DFT results

An O atom (neighbours Ga at 1.89 Å (which has 5 O), In at 2.09 Å (5 O), In at 2.16 Å (4 O); 2.68 Å from the defect) at an O vacancy (charge +1; the missing O was bonded to 1 In and 2 Ga; nearest metals In at 2.1 Å, Ga at 2.1 Å, Ga at 2.8 Å, Ga at 3.2 Å and Ga at 3.3 Å) in amorphous mixed oxide of indium, gallium and zinc in the atomic proportions 1:3:2 was studied in LAK on r²SCAN geometries (remark: a learned potential made the glass; it may ionize in a larger cell; this form is never the stable one in HSE06), where its s-orbital spin population in the atom's PAW sphere equals 0.011 electrons and its p-orbital spin population in the atom's PAW sphere equals 0.044 electrons.